DFT results

At the DFT (PBE) level, Hf2GaSb3 (P-4m2) shows a net moment of 0.00 μB/atom.
At the r2SCAN meta-GGA level, RhCuAs (P4/nmm) shows a net moment of 0.00 μB/atom.
At the PET-MAD, on a structure that it relaxed and DFT didn't level, the (110) surface of Heusler Co2FeGe (Fm-3m) shows an adsorption energy of H by a learned potential, which relaxed the structure of -0.89 eV, an adsorption energy of S by a learned potential, which relaxed the structure of -2.80 eV and an adsorption energy of H less that of S by a learned potential, which relaxed the structure of 1.91 eV.
According to r2SCAN meta-GGA, monoclinic Gd2C2I (C2/m) has an energy of formation of -0.79 eV/atom.
According to G₀W₀@r2SCAN, orthorhombic GaBiS3 (Ama2) has a computed band gap by G0W0 of 2.63 eV.
According to r2SCAN+U, CoV2O7 (R-3) has a net moment of 0.00 μB/atom.
According to r2SCAN meta-GGA, the (001) surface of LaThPbAs (P4/nmm) (remark: on (001), nearest to Th) has an energy of H2's fragments side by side in r2SCAN of 0.21 eV.
According to r2SCAN+rVV10, hexagonal ScTlSe2 (P63/mmc) (nonmagnetic calculation) has a density of 6.61 g/cm³ and a cohesive energy of 4.45 eV/atom.
According to r2SCAN meta-GGA, ScOs2 (P63/mmc) has a volume of 16.5 Å³/atom.
According to r2SCAN meta-GGA, tetragonal SnNiLaGe2 (I4mm) has a volume of 20.6 Å³/atom.
At the r2SCAN+rVV10 level, the (20-21) hexagonal ZrTe surface (P-6m2) shows a surface energy of 1.43 J/m2.
At the HSE06 hybrid DFT level, tetragonal GaCuI4 (I-4) shows a computed least direct gap of 2.91 eV.
At the r2SCAN meta-GGA level, Ba2MgSi2 (Cmcm) shows a volume of 29.9 Å³/atom.
At the r2SCAN+rVV10 level, Li3TcO5 (P-1) shows an energy above competing phases of 35 meV/atom.
At the DFT (PBE) level, tetragonal ThLa3N4 (P4/mmm) shows a net moment of 0.00 μB/atom.
At the DFT (PBEsol) level, tetragonal InPO4 (I41/amd) shows a net moment of 0.00 μB/atom.